With ωB97M-V without VV10//ωB97X-D3(BJ), we obtain for gaseous Ta(SiMe3)F4 (name: tetrafluoro(trimethylsilyl)tantalum) (remark: not checked against measurements) a mean static electronic polarizability of 16.3 Å³.
Calculations on gaseous In(NHMe) (name: (methylamido)indium) with ωB97M-V without VV10//ωB97X-D3(BJ) (remark: not checked against measurements) yield a mean static electronic polarizability of 10.5 Å³.
With ωB97M-V without VV10//ωB97X-D3(BJ), we obtain for gaseous Mo(PhEt) (name: (ethylbenzene)molybdenum) (remark: not checked against measurements) a mean static electronic polarizability of 19.6 Å³.
With ωB97M-V without VV10//ωB97X-D3(BJ), we obtain for gaseous BCl(OH2) (name: aquachloroboron) (remark: not checked against measurements) a mean static electronic polarizability of 6.36 Å³.
With ωB97M-V without VV10//ωB97X-D3(BJ), we obtain for gaseous SiF3(StBu) (name: (tert-butanethiolato)trifluorosilane) (remark: not checked against measurements) a mean static electronic polarizability of 13.7 Å³.
With ωB97M-V without VV10//ωB97X-D3(BJ), we obtain for gaseous B(PH3) (name: (phosphine)boron) (remark: not checked against measurements; a ground state's spin is unsure) a mean static electronic polarizability of 9.05 Å³.
With ωB97M-V without VV10//ωB97X-D3(BJ), we obtain for gaseous HfCl4 (name: hafnium tetrachloride) (remark: not checked against measurements) a mean static electronic polarizability of 13.9 Å³.
With ωB97M-V without VV10//ωB97X-D3(BJ), we obtain for gaseous In(OMe)3 (name: trimethoxoindium) (remark: not checked against measurements) a mean static electronic polarizability of 12.7 Å³.
With ωB97M-V without VV10//ωB97X-D3(BJ), we obtain for gaseous InMe(dmae) (name: (2-dimethylaminoethoxo)(methyl)indium) (remark: not checked against measurements) a mean static electronic polarizability of 18.1 Å³.
Calculations on gaseous BCl2(dmp) (name: dichloro(3-dimethylaminopropyl)borane) with ωB97M-V without VV10//ωB97X-D3(BJ) (remark: not checked against measurements) yield a mean static electronic polarizability of 16.0 Å³.
With ωB97M-V without VV10//ωB97X-D3(BJ), we obtain for gaseous ZnEt(OH) (name: ethyl(hydroxo)zinc) (remark: not checked against measurements) a mean static electronic polarizability of 8.16 Å³.
Calculations on gaseous GeH3F (name: fluorogermane) with ωB97M-V without VV10//ωB97X-D3(BJ) (remark: not checked against measurements) yield a mean static electronic polarizability of 4.76 Å³.
Calculations on gaseous Ru(CO)3(PH3) (name: tricarbonyl(phosphine)ruthenium) with ωB97M-V without VV10//ωB97X-D3(BJ) (remark: not checked against measurements) yield a mean static electronic polarizability of 17.2 Å³.